Simulation summary

- monoclinic (P21/c) HfO2 with Y on 6.25% of the cation sites and Ta on 6.25% of the cation sites, stress-free, one quasi-random Hf28Y2Ta2O64 cell: PBEsol (remark: not checked against measurements) shortest lattice parameter of the pseudocubic cell 5.108 angstrom, intermediate edge length of the pseudocubic cell 5.184 angstrom, largest pseudocubic lattice parameter 5.279 angstrom
- O-deficient, La-doped monoclinic HfO2 (P21/c), 6.25% of cation sites holding La and 1.56% of O sites empty for charge neutrality, on a (001) polar-phase template at -3% epitaxial strain, in its own energetically favored orientation, one Hf30La2O63 quasirandom configuration: r2SCAN (remark: not checked against measurements) shortest lattice parameter of the pseudocubic cell 4.905 angstrom, intermediate edge length of the pseudocubic cell 5.123 angstrom, largest pseudocubic lattice parameter 5.423 angstrom
- aluminum and vanadium co-doped ZrO2, monoclinic P21/c polymorph, 6.25% and 6.25% of cation sites respectively, stress-free, Zr28Al2V2O64 SQS supercell, one configuration: r2SCAN (remark: not checked against measurements) shortest lattice parameter of the pseudocubic cell 5.122 angstrom, intermediate edge length of the pseudocubic cell 5.139 angstrom, largest pseudocubic lattice parameter 5.362 angstrom
- Ce-substituted ZrO2 with the tetragonal P42/nmc structure and an Ce cation fraction of 6.25%, on a (111) polar-phase template at +2% epitaxial strain, in its own energetically favored orientation, one Zr30Ce2O64 quasirandom configuration: PBEsol (remark: not checked against measurements; the tetragonal cell is distorted, and is tetragonal only on average) shortest lattice parameter of the pseudocubic cell 5.122 angstrom, intermediate edge length of the pseudocubic cell 5.126 angstrom, largest pseudocubic lattice parameter 5.257 angstrom